(110)-oriented cubic PtSnGe surface in F-43m, 6.6-Å-thick slab; DFT (PBEsol) (remark: doubtful); D(E) averaged from about 0.2 eV below to about 0.2 eV above EF 0.527 states/eV per atom
trigonal PdLiRbF6 in P312; DFT (r2SCAN); formation enthalpy -2.3 eV/atom
monoclinic Sn3Ge5Si4 in Pm; DFT (LDA); D(E) averaged from about 0.4 eV below to about 0.4 eV above EF 0.091 states/eV per atom; shear modulus (VRH average) 46.75 GPa; aggregate Young's modulus Y (VRH) 114.6 GPa; ν_VRH 0.226; Vickers hardness HV from an empirical formula 7.059 GPa
monoclinic WMoNb2Se8 in Pm; PET-MAD-S 1.6 (machine-learned potential) (remark: doubtful: it includes the strain energy of another functional's geometry); formation enthalpy -0.8 eV/atom
Ta4TiC5 in R-3m, V substituting for Ta (site 2 of 2), 1 in 16; hybrid DFT (HSE06); D(E) averaged from about 0.4 eV below to about 0.4 eV above EF 0.260 states/eV per atom
(11-20)-oriented trigonal Zn2CdS2Te surface in P3m1, 4.1-Å-thick slab; WC; calculated smallest valence-to-conduction band gap at the same k-point 2.683 eV
LiCaUF8 in I-4; BEEF-vdW; largest atomic spin magnetic moment 1.019 Bohr magnetons
(110)-oriented tetragonal ordered K0.2Na0.8I surface in I4/mmm, 9.8-Å-thick slab; HSEsol; calculated electronic band gap 4.6 eV
orthorhombic Ag4ScY in Cmmm, neutral V_Ag defect (next to 5 Ag, 2 Sc and 3 Y), 36 atoms per supercell; HISS; D(E) averaged from about 0.4 eV below to about 0.4 eV above EF 0.345 states/eV per atom
orthorhombic Au2SrBa3O in Immm; DFT (r2SCAN); crystallographic density Dx 6.728 g cm⁻³; nearest-neighbor distance averaged over all atoms 2.877 angstrom; length of lattice vector a 4.992 angstrom; b-axis lattice constant 5.329 angstrom; c-axis length 16.88 angstrom; mean interatomic distance between barium and its 2 nearest neighbouring atoms 2.969 angstrom
tetragonal Ti5Te4 in I4/m, Ga_Ti defect (12-fold site), site fraction 1/15; TPSS; D(E) averaged from about 0.4 eV below to about 0.4 eV above EF 0.816 states/eV per atom
CaPtGe in Imm2, (100) surface, 4.3 Å film; SCAN+rVV10; D(E) averaged from about 0.2 eV below to about 0.2 eV above EF 0.333 states/eV per atom
Ba2Sr2P2O in I4/mmm; DFT (r2SCAN); conduction-band effective mass 0.27 mₑ
tetragonal AgNiCo2 in P4mm; EAM (force field); elastic tensor component C44 71.42 GPa; ν_VRH 0.349; longitudinal sound speed in the polycrystalline material 4.659 km s⁻¹; transverse sound velocity vt of the polycrystalline aggregate 2.245 km s⁻¹; Debye temperature from elastic constants 320.8 K
monoclinic ordered TaSe2.25S0.75 in Pm; rev-vdW-DF2; calculated electronic band gap 0.0 eV
(010)-oriented monoclinic Sc4AsTe4 surface in C2/m, 6.0-Å-thick slab; hybrid DFT (HSE06); work function Φ 4.0 eV
trigonal TaTiSi in P31m, neutral Ti_Ta defect, relative to the pure elements, supercell of 27 atoms; DFT (r2SCAN); defect formation enthalpy ΔHf -0.4 eV
monoclinic Al5GaAs4Sb2 in P2, neutral Ga_i defect, relative to the pure elements, supercell of 24 atoms; AM05 (remark: doubtful: it includes the strain energy of another functional's geometry); defect formation enthalpy ΔHf 1.9 eV
monoclinic Ga2Ba4O in P21/m, neutral Ga_i defect, relative to the pure elements, supercell of 28 atoms; r2SCAN+SOC (remark: doubtful: it includes the strain energy of another functional's geometry); defect formation enthalpy ΔHf -1.1 eV
(111)-oriented cubic Ir6Zr2B surface in Fm-3m, 9.3-Å-thick slab; hybrid DFT (HSE06) (remark: doubtful: it includes the strain energy of another functional's geometry); surface energy σ 2.7 J/m2
(001)-oriented tetragonal ZnCu4Ni4 surface in I4/mmm, 7.1-Å-thick slab; hybrid DFT (HSE06); D(E) averaged from about 0.2 eV below to about 0.2 eV above EF 0.328 states/eV per atom
(110)-oriented tetragonal Al4Ru5Cr surface in P4/mmm, 6.3-Å-thick slab; r2SCAN+rVV10 (remark: doubtful: it includes the strain energy of another functional's geometry); surface energy σ 2.8 J/m2
beta-TaNO in P21/c, Zn substituting for Ta, 1 in 8; DFT (r2SCAN); ΔE_sub 8.1 eV
PdAuNiSn2 in P3m1, (11-20) surface, 4.4 Å film; DFT (r2SCAN); D(E) averaged from about 0.2 eV below to about 0.2 eV above EF 0.538 states/eV per atom
tetragonal ZnSc2Y in P4/mmm, Ni_Zn defect, site fraction 1/8; DFT (r2SCAN); D(E) averaged from about 0.4 eV below to about 0.4 eV above EF 1.169 states/eV per atom
monoclinic ordered In0.6Al0.4Sb in Cm, neutral In_Al defect (site 1 of 2), 30 atoms per supercell; HLE16; calculated gap between the highest occupied and lowest unoccupied levels 0.190 eV
rhombohedral InMoF6 in R-3, W_Mo defect, site fraction 1/4; hybrid DFT (HSE06); length of lattice vector a 5.507 angstrom; c-axis length 14.35 angstrom; average bond length at the dopant site (6 nearest neighbors) 2.062 angstrom; ΔV/V (per-atom volumes) -0.220 %
CdInAlSe4 in I-4, S substituting for Se, 1 in 20; GAM; calculated largest eigenvalue gap in the neighborhood of the Fermi level 1.592 eV; calculated gap between the highest occupied and lowest unoccupied levels 1.592 eV
Nb5S4 in I4/m, (101) surface, 12.5 Å film; r2SCAN+SOC; D(E) averaged from about 0.2 eV below to about 0.2 eV above EF 0.539 states/eV per atom
(111)-oriented cubic InTi3 surface in Pm-3m, 11.9-Å-thick slab; DFT (r2SCAN); work function Φ 4.3 eV
CaZnSi in P63/mmc, (11-20) surface, 6.3 Å film; r2SCAN+rVV10; work function Φ 4.1 eV
rhombohedral CdNa4As2 in R-3m; hybrid DFT (HSE06); calculated largest eigenvalue gap in the neighborhood of the Fermi level 1.097 eV; calculated gap between the highest occupied and lowest unoccupied levels 1.097 eV